Crystal & Case & Method & Remark & N-C bond length (min) [Å] & Longest N-C bond distance [Å] & d_N-Zr [Å] & Height h above the top non-H atom of the adsorbate-free slab [Å] \\
\hline
β-Si3N4(0001) surface with 6.0 NH2 and 6.0 NH groups per nm² & N atom (in C6H18N3Zr; bonded to 2 C and Zr; one of 2 alike) of the adsorbed product of the step N-Zr(NEtMe)3* + NH3 → N-Zr(NH2)(NEtMe)2* + HNEtMe (earlier: Zr(NEtMe)4 binds at N-H and loses NEtMe as HNEtMe), coverage 0.67 × 10¹⁴ cm⁻² & r2SCAN+rVV10 & the product may have lower forms & 1.44 & 1.45 & 2.07 & 3.0 \\